Simulation summary

KBiCdCl6 in P-31c was studied in r²SCAN+rVV10, where its m*_DOS (electrons) equals 2.1 m_0, its effective density of states in the conduction band at 300 K equals 7.4e+19 cm⁻³, its energy of the next conduction band above the lowest one equals 0.00 eV, its hole effective mass equals 20 m_0, its DOS effective mass m*_DOS (holes) equals 19 m_0 and its effective DOS N_v (T = 300 K) equals 2.1e+21 cm⁻³. CoTi2O2(PO4)2 in P21/c was studied in r²SCAN+U, where its C46 equals 6.3 GPa. Within DFT (r2SCAN), ordered MnAs0.5P0.5 in P-6m2 is found to have a g(E_F) of 0.44 per eV per atom. Rb2Pb2S3 in C2/c was studied in r²SCAN+rVV10, where its NN Pb–S separation equals 2.63 Å and its NN Rb–S separation equals 3.23 Å. Hf2ZrZn3 in P4/mmm was studied in DFT (r2SCAN), where its Drude plasma energy ħΩ_p equals 2.15 eV, its rms Fermi velocity ⟨v_F²⟩^(1/2) equals 4.11 ×10⁵ m/s, its product of electrical resistivity ρ and carrier mean free path λ equals 45.4 ×10⁻¹⁶ Ω m², its ω_p,min equals 2.02 eV, its maximum plasma frequency equals 2.22 eV and its ρλ product along the best axis equals 44.2 ×10⁻¹⁶ Ω m². LaCH in C2/m was studied in DFT (r2SCAN), where its wavelength at the reflectance minimum equals 440 nm and its dip reflectivity R_dip equals 9 %. In2Ga4O9 in P-3c1 was studied in DFT (r2SCAN), where its average net Bader charge per In atom equals 1.96 e, its average net Bader charge per Ga atom equals 1.99 e and its average net Bader charge per O atom equals -1.32 e. Within DFT (r2SCAN), YZnGa2 in Cmcm is found to have a Ga-site V_zz of 3.88 ×10²¹ V/m², a gallium electric field gradient (EFG) asymmetry parameter of 0.38, a magnitude of C_Q(Ga) of 16.0 MHz and a highest ν_NQR(Ga) of 8.22 MHz. Within DFT (r2SCAN), DyFe4Al8 in I4/mmm is found to have a Fe-site V_zz of -2.25 ×10²¹ V/m² and an iron electric field gradient (EFG) asymmetry parameter of 0.22. PdSnGe in F-43m was studied in DFT (r2SCAN), where its shear modulus of elasticity equals 16.7 GPa, its Young's modulus (Y) equals 47.6 GPa, its transverse contraction ratio equals 0.42, its crystal density equals 8.06 g/cm³, its inverse volume compressibility equals 100 GPa and its universal elastic anisotropy index equals 0.00. Fe(SO4)F in P-1 was studied in r²SCAN+U, where its 3d-projected electron count per Fe site in the occupied bands equals 5.6, its normalized first moment of the occupied Fe 3d projected density of states about the VBM equals -5.87 eV, its 3p-projected electron count per S site in the occupied bands equals 1.2, its normalized first moment of the occupied S 3p projected density of states about the VBM equals -6.24 eV, its 2p-projected electron count per O site in the occupied bands equals 4.9 and its normalized first moment of the occupied O 2p projected density of states about the VBM equals -2.99 eV. Within DFT (r2SCAN), ordered Y2Mg0.5Zn0.5Ru in R-3m is found to have a V/N of 21.6 A^3/atom. SbSe2 in C2/m was studied in r²SCAN + spin-orbit coupling, where its spin splitting ΔE_VB equals 0.00 meV, its valence-band spin-splitting coefficient α equals 0.00 eV Å, its conduction-electron spin splitting equals 0.00 meV and its conduction-band spin-splitting coefficient α equals 0.00 eV Å. Na2AgCuF6 in P21/c was studied in DFT (r2SCAN), where its energy separation to the next valence band of the same spin equals 0.00 eV. TaCoRuIr in Pmmm was studied in DFT (r2SCAN), where its interband imaginary permittivity ε″ at 0.5 eV equals 67, its interband imaginary permittivity ε″ at 0.75 eV equals 51, its interband imaginary permittivity ε″ at 1 eV equals 42, its interband imaginary permittivity ε″ at 1.25 eV equals 33, its interband imaginary permittivity ε″ at 1.5 eV equals 29 and its interband imaginary permittivity ε″ at 2 eV equals 34. Within DFT (r2SCAN), Ba2RuF8 in C2/m is found to have a formation enthalpy of -3.23 eV atom⁻¹. Within DFT (r2SCAN), Rb2KPbF8 in P2/m is found to have a net spin magnetic moment including spin–orbit interaction of 1.00 μB per formula unit. Within DFT (r2SCAN), Lu5Y11O24 in P1 is found to have a C44 of 71.1 GPa, a C55 of 64.2 GPa, a C66 of 64.2 GPa, a C14 of 0.0 GPa, a C15 of -0.4 GPa and a C16 of -0.4 GPa. Within r²SCAN+U, Cs2RbMnF6 in I4/m is found to have an effective mass of electrons in the (001) plane of 3.3 m_0. BaCa2La in P4/mmm was studied in DFT (r2SCAN), where its resistivity–mean free path product along the worst axis equals 98.3 ×10⁻¹⁶ Ω m². La2LuSe3 in P-3m1 was studied in r²SCAN+rVV10, where its magnitude of C_Q(Lu) equals 104 MHz and its highest ν_NQR(Lu) equals 22.3 MHz. Within DFT (r2SCAN), BaAg3Al in Cmcm is found to have a formation enthalpy of -0.19 eV atom⁻¹. Mn2CrAl in P4/mmm was studied in DFT (r2SCAN), where its d(log moment)/d(log volume) equals 0.98 and its inverse volume compressibility equals 72.6 GPa. Within DFT (r2SCAN), CaPd2Sn in R-3m is found to have a Ca 3d partial density of states at the Fermi level per eV per Ca atom of 0.24, a Pd 4d partial density of states at the Fermi level per eV per Pd atom of 0.25, a Sn 5s partial density of states at the Fermi level per eV per Sn atom of 0.042 and a Sn 5p partial density of states at the Fermi level per eV per Sn atom of 0.74. Within DFT (r2SCAN), La12Ga5Sn in Immm is found to have a g(E_F) of 0.82 per eV per atom. Within DFT (r2SCAN), Ni6In2N in Fm-3m is found to have a V/N of 11.9 A^3/atom. C40H20F8N4O8 in P-1 was studied in r²SCAN+rVV10, where its average Bader volume of C equals 9.2 Å^3, its average Bader volume of H equals 5.1 Å^3, its average Bader volume of O equals 16.8 Å^3, its average Bader volume of N equals 14.1 Å^3 and its average Bader volume of F equals 15.3 Å^3. Rb2BaO2 in P21/c was studied in r²SCAN+rVV10, where its Pugh's ratio B/G equals 2.57, its speed of sound (longitudinal) equals 2.93 km s⁻¹, its transverse elastic wave velocity v_t equals 1.48 km s⁻¹, its average elastic wave velocity v_m equals 1.66 km s⁻¹, its characteristic Debye temperature Θ equals 169 K and its minimum lattice contribution to the thermal conductivity equals 0.38 W m-1 K-1. Ba2Mo3O10 in C2/m was studied in r²SCAN+U, where its C11 equals 233 GPa, its C12 equals 86.3 GPa, its C13 equals 59.6 GPa, its C22 equals 167 GPa, its C23 equals 70.1 GPa and its C33 equals 135 GPa. Na3CeAc2S6 in C2/m was studied in r²SCAN+rVV10 shifted to the HSE06 gap, where its static refractive index n(0) equals 2.03, its ion-clamped dielectric constant equals 4.12, its n(589 nm) equals 2.08, its birefringence Δn at long wavelengths equals 0.089, its refractive-index anisotropy at 589 nm equals 0.100 and its Abbe coefficient equals 27. Within r²SCAN shifted to the HSE06 gap, BaSr2ZrO5 in Immm is found to have a photon energy at which the direct absorption coefficient reaches 1 μm⁻¹ of 5.02 eV, a theoretical offset of the absorption onset above the band gap of 0.46 eV, a photon energy at which the direct absorption coefficient reaches 10 μm⁻¹ of 5.50 eV, a direct optical absorption coefficient α at λ = 589 nm of 0.00 per μm and a η_max of an ideal 0.5 μm thick solar cell (direct transitions only) of 0.0 %. Within DFT (r2SCAN), YbGeTeO6 in P312 is found to have a V/N of 12.5 A^3/atom.